Compound; Space group; Theory; Field gradient Vzz (La) [×10²¹ V/m²]; Field gradient's asymmetry (La); Quadrupole coupling size (La) [MHz]; Highest NQR line (La) [MHz]; Field gradient Vzz (Co) [×10²¹ V/m²]; Field gradient's asymmetry (Co)
NiCoLaAs₂; P4/nmm, #129; r2SCAN meta-GGA; -0.68; 0.00; 3.38; 0.724; -4.50; 0.00